DFT results

With r²SCAN, we obtain for AlRh2Ca2 [Immm] a plasma frequency ω_p of 4.9 eV, a root-mean-square Fermi velocity of 0.65 ×10⁶ m/s, a ħω_ln of 14 meV, an Allen–Dynes root-mean-square phonon frequency ω_2 of 18 meV, an electron-phonon coupling constant λ times mean square phonon energy of 88 meV² and an energy below which phonons contribute 50% of the EPC constant λ of 13 meV.